formula & space group & system & method & remark & result \\
\hline
ZnBi$_2$F$_8$(010) surface & C2/m, no. 12 & slab thickness = 7.3 Å & DFT-HSE06 & - & calculated lowest direct bandgap 5.934 eV \\
Sc$_9$ZrIn$_2$ & P4/mmm, no. 123 & - & WC & - & electronic density of states near the Fermi level (within about 0.4 eV) 1.385 states/eV per atom \\
ilmenite-type sodium manganese trichloride & - & Fe$_{\mathrm{Mn}}$ defect, site fraction 1/6 & DFT-PBEsol & - & lattice parameter a 6.502 angstrom; unit-cell edge length c 18.47 angstrom; mean distance between the dopant and its 6 nearest neighbours 2.458 angstrom; relative change in volume per atom -0.723 % \\
Pt$_2$NiIn$_4$ & R$\bar{3}$m, no. 166 & - & DFT-r2SCAN & - & formation energy -0.40 eV/atom \\
Al$_2$BP$_2$As & I$\bar{4}$m2, no. 119 & - & r2SCAN+D4+SOC & - & mean atomic volume 17.9 Å³/atom \\
chalcopyrite magnesium germanium arsenide & - & Ta$_{\mathrm{Ge}}$ defect, site fraction 1/8 & r2SCAN+rVV10 & - & net magnetic moment of the simulation cell (spin only) 1 μ_B; maximum local spin moment 0.482 μ_B \\
Na2Li2CaBi2 & R-3m & (11-20) surface, 12.3 Å film & DFT-r2SCAN & - & EA 2.93 eV \\
Ca$_2$LaAlN & P2/m, no. 10 & Zn$_{\mathrm{Al}}$ defect, site fraction 1/6 & DFT-r2SCAN & - & substitution energy E$_{sub}$ 0.34 eV \\
chalcopyrite CuGaSe2 & I-42d & C substituting for Ga, 1 in 8 & DFT-r2SCAN & - & lattice parameter a 5.571 angstrom; unit-cell edge length c 10.96 angstrom; mean distance between the dopant and its 4 nearest neighbours 2.179 angstrom; relative change in volume per atom -2.530 % \\
Hf2ZrTiTe8 & C2/m & sheet, 2 layers & HSE03 & - & electronic density of states near the Fermi level (within about 0.2 eV) 0.196 states/eV per atom \\
ordered Al$_3$Te$_{2.5}$Se$_{1.5}$ & Pm, no. 6 & - & PET-OMat-S (machine-learned potential) & doubtful: it includes the strain energy of another functional's geometry & mixing energy relative to Al$_3$Se$_4$ and Al$_3$Te$_4$ in the R$\bar{3}$m structure 21.65 meV atom⁻¹ \\
Sr$_2$PdNi$_3$Ge$_4$ & C222, no. 21 & Al$_{\mathrm{Ge}}$ defect (site 1 of 3), site fraction 1/12 & DFT-PBEsol & - & electronic density of states near the Fermi level (within about 0.4 eV) 0.603 states/eV per atom \\
Sc12Ir2TeSe3 & P-6 & - & BEEF-vdW & - & electronic density of states near the Fermi level (within about 0.4 eV) 1.067 states/eV per atom; mixing energy relative to Sc$_6$IrTe$_2$ and Sc$_6$IrSe$_2$ in the P$\bar{6}$2m structure 4.969 meV atom⁻¹ \\
Pb$_8$Te & - & (001)-oriented film, around 10 angstroms thick, outermost lead swapped out for tin & DFT-r2SCAN & - & calculated bandgap energy 0.00 eV \\
C40 molybdenum disilicide & - & As$_{\mathrm{Mo}}$ defect, site fraction 1/9 & DFT-HSE06 & - & calculated energy gap between occupied and unoccupied states 0.000 eV \\
Nb$_3$MoN$_4$ & P$\bar{6}$m2, no. 187 & neutral Vac$_{\mathrm{Mo}}$ defect, 32-atom simulation cell, with respect to the elemental phases & PET-MAD-S 1.6 (machine-learned potential) & - & formation energy -0.83 eV \\